{"compound": "tetragonal TaMn2Ga", "space_group": "P4/mmm, tetragonal", "system": "under biaxial strain of +1.2% in the (001) plane", "method": "rMS-RPBEl", "magnetic moment [μB per atom]": 0.49}